Calculated properties

At the PBEsol level, Fe2MnNi6Pd3 in Pm (-1.5% uniaxial strain along [001]) shows an electronic DOS in a window of about ±0.4 eV centered on the Fermi energy of 0.778 states/eV per atom, a spin polarization near the Fermi level of -39.99 %, a largest single-site spin moment (m_max) of 3.425 Bohr magnetons, an energy difference ΔE with respect to the unstrained lattice of 1.746 meV atom⁻¹ and a σ_uniaxial (tensile > 0) of -3.127 GPa.